DFT results

compound & symmetry & theory & remark & ΔE_mix vs. P-6m2 MgIn and P-6m2 MgZn [meV per atom] \\
\hline
Mg2ZnIn & Imm2, no. 44 & SCAN & doubtful: it includes the strain energy of another functional's geometry & 8.246 \\
ordered Mg1.5Zn0.5In & Amm2, no. 38 & DFT (PBEsol) & doubtful: it includes the strain energy of another functional's geometry & 5.601 \\